aqueous conversion of [VO(C4H4O6)(OH)(H2O)2] (distorted octahedral, singlet, ligand bound by 1 alcohol O and 1 carboxyl O, protonated at alcohol O and carboxyl O) to [VO(C4H5O6)(OH)2] (tetrahedral, singlet, ligand bound by 1 alcohol O, protonated at alcohol O and carboxyl O ×2), balanced by liquid water; ligand, in any protonation state: L-tartrate; LC-ωPBE-D3(BJ)/SMD//B3LYP-D4 with no outer waters (remark: not checked against measurements); ΔG° at 25 °C -10.6 kJ/mol